Calculated properties

formula & symmetry & case & method & volume [Å³ per atom] \\
\hline
SrZn2F6 & C2/m & -2.4% biaxial strain in the (001) plane & vdW-DF-cx & 14.4 \\
Bi1 F5 O1 Rb2 & I4mm & - & DFT (LDA) & 18.1 \\